Calculated properties

According to HSE06 ΔSCF on r²SCAN geometries, an In atom (neighbours O at 2.04, 2.12, 2.23, 2.25 and 2.46 Å; H at 1.96 Å; nearest metal Ga at 3.00 Å; 1.96 Å from the defect) at interstitial H (charge -1; as H on metal; nearest metals In at 2.0 Å, In at 2.0 Å, In at 2.8 Å, In at 2.9 Å and In at 3.0 Å) in amorphous In-Ga-Zn oxide (In:Ga:Zn = 3:1:1) (remark: not checked against measurements; a learned potential made the glass; usually not the lowest form at this charge; includes a lasting rearrangement of the glass; without the cell's charged background, about 0.2 eV higher per unit of positive charge) has an EB(In 3d) − ⟨EB(In 3d, defect-free film)⟩ of -0.29 eV.
According to LAK ΔSCF on r²SCAN geometries, an In atom (neighbours O at 2.18, 2.19, 2.20, 2.26 and 2.38 Å; H at 1.79 Å; nearest metal Zn at 3.04 Å; 1.79 Å from the defect) at an O vacancy holding one H (charge +1; as H on metal; the missing O was bonded to 3 In; nearest metals In at 2.0 Å, In at 2.3 Å, In at 2.5 Å, Zn at 3.6 Å and In at 3.7 Å) in amorphous In-Ga-Zn oxide (In:Ga:Zn = 3:1:2) (remark: not checked against measurements; a learned potential made the glass; without the cell's charged background, about 0.2 eV higher per unit of positive charge) has an EB(In 3d) − ⟨EB(In 3d, defect-free film)⟩ of -0.15 eV.
According to LAK ΔSCF on r²SCAN geometries, an In atom (neighbours O at 2.00, 2.04, 2.06 and 2.32 Å; nearest metal Zn at 2.96 Å; 2.68 Å from the defect) at an O vacancy (charge +2; the missing O was bonded to 2 In and 1 Zn; nearest metals In at 2.5 Å, Zn at 2.6 Å, In at 2.7 Å, Ga at 3.3 Å and Ga at 3.6 Å) in a-InGaZnO4 at a low density of 4.75 g/cm³ (remark: not checked against measurements; a learned potential made the glass; the structure isn't a minimum in HSE06; includes a lasting rearrangement of the glass; without the cell's charged background, about 0.2 eV higher per unit of positive charge) has an EB(In 3d) − ⟨EB(In 3d, defect-free film)⟩ of 0.80 eV.
At the LAK ΔSCF on r²SCAN geometries level, an In atom (neighbours O at 2.12, 2.14, 2.15, 2.19 and 2.21 Å; H at 1.95 Å; nearest metal Ga at 3.09 Å; 1.95 Å from the defect) at an O vacancy holding one H (charge +1; as H on metal; the missing O was bonded to 3 In and 1 Ga; nearest metals In at 2.2 Å, In at 2.3 Å, Zn at 2.8 Å, In at 2.8 Å and Ga at 3.3 Å) in amorphous indium gallium zinc oxide with an atomic ratio of In:Ga:Zn = 4:1:1 (remark: not checked against measurements; a learned potential made the glass; without the cell's charged background, about 0.2 eV higher per unit of positive charge) shows an EB(In 3d) − ⟨EB(In 3d, defect-free film)⟩ of -0.09 eV.
According to HSE06 ΔSCF on r²SCAN geometries, an In atom (neighbours O at 2.16, 2.16, 2.22 and 2.34 Å; H at 1.74 Å; nearest metal In at 3.15 Å; 1.74 Å from the defect) at an O vacancy holding one H (charge +1; as H on metal; the missing O was bonded to 1 In and 2 Ga; nearest metals In at 1.9 Å, Ga at 2.4 Å, Ga at 2.7 Å, Zn at 3.2 Å and Zn at 3.3 Å) in amorphous indium gallium zinc oxide with an atomic ratio of In:Ga:Zn = 2:1:1 (remark: not checked against measurements; a learned potential made the glass; without the cell's charged background, about 0.2 eV higher per unit of positive charge) has an EB(In 3d) − ⟨EB(In 3d, defect-free film)⟩ of 0.00 eV.
At the HSE06 ΔSCF on r²SCAN geometries level, an In atom (with a share of the trapped electrons; neighbours O at 2.14, 2.15 and 2.24 Å; nearest metal Zn at 2.52 Å; 1.83 Å from the defect) at an O vacancy holding one H (charge -1; as H on metal; the missing O was bonded to 1 In, 1 Ga and 1 Zn; nearest metals Zn at 1.8 Å, In at 1.8 Å, In at 2.8 Å, In at 2.9 Å and Ga at 3.1 Å) in amorphous indium gallium zinc oxide with an atomic ratio of In:Ga:Zn = 4:2:3 (remark: not checked against measurements; a learned potential made the glass; metals trap two of the electrons, and in HSE06 such forms are almost never as stable as charge +1; without the cell's charged background, about 0.2 eV higher per unit of positive charge) shows an EB(In 3d) − ⟨EB(In 3d, defect-free film)⟩ of -0.53 eV.
At the r²SCAN ΔSCF level, an In atom (with a share of the trapped electrons; neighbours O at 2.13, 2.13 and 2.14 Å; nearest metal Zn at 2.92 Å; 2.63 Å from the defect) at an O vacancy holding one H (charge -1; as H on metal; the missing O was bonded to 4 In; nearest metals In at 2.2 Å, In at 2.4 Å, In at 2.5 Å, In at 2.6 Å and In at 2.6 Å) in amorphous indium gallium zinc oxide with an atomic ratio of In:Ga:Zn = 10:1:1 (remark: not checked against measurements; a learned potential made the glass; it may ionize in a larger cell; metals trap two of the electrons, and in HSE06 such forms are almost never as stable as charge +1; without the cell's charged background, about 0.2 eV higher per unit of positive charge) shows an EB(In 3d) − ⟨EB(In 3d, defect-free film)⟩ of -0.16 eV.
At the PBEsol ΔSCF on HSE06 geometries level, an In atom (bonded to 3 O at 2.08 to 2.16 Å and 1 N at 2.16 Å; bonded to the added N; 6.0 Å into the amorphous InGa3Zn2O8 from the interface) at an O vacancy with added N (charge -1; 6.2 Å into the amorphous InGa3Zn2O8 from the interface) in a stack of bilayer of a-HfO2 on top of a-InGa3Zn2O8 (remark: atoms' shifts narrowly missed their lab check; one small model of the interface; includes a wider rearrangement of the stack) shows a defect-induced shift in the In 3d binding energy of the same atom of -0.25 eV, an initial-state In 3d binding energy shift relative to the same atom in the defect-free structure of -0.14 eV and a final-state contribution to the In 3d core-level shift relative to the same atom without the defect of -0.11 eV.
According to LAK ΔSCF on r²SCAN geometries, an In atom (with a share of the trapped electrons; neighbours O at 2.10, 2.17, 2.25, 2.28 and 2.37 Å; nearest metal In at 2.94 Å; 5.31 Å from the defect) at interstitial H (charge -1; as a hydroxyl; nearest metals In at 2.5 Å, In at 2.5 Å, In at 2.6 Å, In at 2.8 Å and In at 2.8 Å) in amorphous In2O3 (remark: not checked against measurements; a learned potential made the glass; it may ionize in a larger cell; metals trap two of the electrons, and in HSE06 such forms are almost never as stable as charge +1; includes a lasting rearrangement of the glass; without the cell's charged background, about 0.2 eV higher per unit of positive charge) has an EB(In 3d) − ⟨EB(In 3d, defect-free film)⟩ of -0.64 eV.
According to HSE06 ΔSCF on r²SCAN geometries, an In atom (neighbours O at 2.06, 2.09, 2.12, 2.19 and 2.32 Å; nearest metal In at 3.06 Å; 2.27 Å from the defect) at an O vacancy (charge +2; the missing O was bonded to 3 In; nearest metals In at 2.3 Å, In at 2.6 Å, In at 2.6 Å, Zn at 2.9 Å and In at 2.9 Å) in amorphous indium gallium zinc oxide with an atomic ratio of In:Ga:Zn = 5:1:3 (remark: not checked against measurements; a learned potential made the glass; without the cell's charged background, about 0.2 eV higher per unit of positive charge) has an EB(In 3d) − ⟨EB(In 3d, defect-free film)⟩ of 0.20 eV.
At the r²SCAN ΔSCF on HSE06 geometries level, an In atom (bonded to 3 O at 2.11 to 2.21 Å and 1 Ga at 2.71 Å; 1.6 Å from the defect's centre; 1.0 Å into the amorphous In3GaZn2O8 from the interface) at an O vacancy (charge 0; 0.1 Å into the amorphous In3GaZn2O8 from the interface) in a stack of bilayer of a-Al2O3 on top of a-In3GaZn2O8 (remark: atoms' shifts narrowly missed their lab check; one small model of the interface; not converged with the cell's size) shows an In 3d binding energy shift relative to the average inside the defect-free amorphous In3GaZn2O8 of 0.20 eV.
At the LAK ΔSCF on r²SCAN geometries level, an In atom (with a share of the trapped electrons; neighbours O at 2.07, 2.20, 2.28 and 2.44 Å; nearest metal Ga at 2.57 Å; 2.84 Å from the defect) at interstitial H (charge -1; as a hydroxyl; nearest metals Ga at 2.4 Å, Ga at 2.5 Å, Zn at 2.6 Å, Zn at 2.7 Å and In at 2.8 Å) in amorphous In-Ga-Zn oxide (In:Ga:Zn = 1:3:2) (remark: not checked against measurements; a learned potential made the glass; metals trap two of the electrons, and in HSE06 such forms are almost never as stable as charge +1; without the cell's charged background, about 0.2 eV higher per unit of positive charge) shows an EB(In 3d) − ⟨EB(In 3d, defect-free film)⟩ of -0.21 eV.
At the HSE06 ΔSCF on r²SCAN geometries level, a metal with a share of the trapped electrons at interstitial H (charge -1; with two electrons trapped on metals) in In-Zn-O in the amorphous phase (In:Zn at. ratio 1:5) (remark: not checked against measurements; a learned potential made the glass; without the cell's charged background, about 0.2 eV higher per unit of positive charge; most sites may ionize in a larger cell; some sites include a lasting rearrangement of the glass; most sites are probably less stable than at charge +1) shows an avg. ΔBE(In 3d) (5 In sites, vs. mean In BE of the defect-free film) of -0.63 eV, a ΔEB(In 3d) relative to the In average in the defect-free film (minimum of 5 In sites) of -1.01 eV, an In 3d core-level shift (CLS) from the mean In 3d BE of the defect-free film, maximum across the 5 sites that are In of -0.28 eV, an avg. ΔBE(Zn 2p) (10 Zn sites, vs. mean Zn BE of the defect-free film) of -0.13 eV, a ΔEB(Zn 2p) relative to the Zn average in the defect-free film (minimum of 10 Zn sites) of -0.62 eV and a Zn 2p core-level shift (CLS) from the mean Zn 2p BE of the defect-free film, maximum across the 10 sites that are Zn of 0.50 eV.
At the LAK ΔSCF on r²SCAN geometries level, an In atom (neighbours O at 2.08, 2.09, 2.23 and 2.37 Å; H at 1.73 Å; nearest metal Zn at 2.87 Å; 1.73 Å from the defect) at an O vacancy holding two H (charge 0; as two H on metals; the missing O was bonded to 1 In and 3 Zn; nearest metals Zn at 1.8 Å, In at 2.1 Å, Zn at 2.1 Å, Zn at 2.6 Å and Zn at 3.5 Å) in amorphous indium gallium zinc oxide with an atomic ratio of In:Ga:Zn = 1:1:2 (remark: not checked against measurements; a learned potential made the glass) shows an EB(In 3d) − ⟨EB(In 3d, defect-free film)⟩ of 0.13 eV.
At the HSE06 ΔSCF level, an In atom (bonded to 5 O at 2.06 to 2.24 Å; 2.6 Å from the defect's centre; 4.1 Å into the amorphous InGaZnO4 from the interface) at an O vacancy (charge +2; 6.5 Å into the amorphous InGaZnO4 from the interface) in a stack of bilayer of a-HfO2 on top of a-InGaZnO4 (remark: atoms' shifts narrowly missed their lab check; one small model of the interface) shows an In 3d binding energy shift relative to the average inside the defect-free amorphous InGaZnO4 of 0.67 eV.
At the r²SCAN ΔSCF on HSE06 geometries level, an In atom (bonded to 4 As at 2.62 Å; 8.1 Å into the In0.5Ga0.5As from the interface) in a stack of commensurately strained In0.5Ga0.5As on (001) InP (remark: atoms' shifts narrowly missed their lab check; one small model of the interface; the alloy is an ordered stand-in) shows an In 3d binding energy shift relative to the average inside the In0.5Ga0.5As layer of -0.01 eV.